Calculated properties

wurtzite AlN in P63mc, Si on Al's site next to a vacancy of N, charge +1, spin 1/2, about Cs symmetry, nucleus: Al with 4 N at 1.88 to 1.90 Å, 6.3 Å from the atom with the most spin, mean of 2 alike | r2SCAN on HSE06 geometries | e²qQ/h of ²⁷Al: 1.53 MHz | spin-up minus spin-down electron count in the atom's Voronoi cell: 0.006 electrons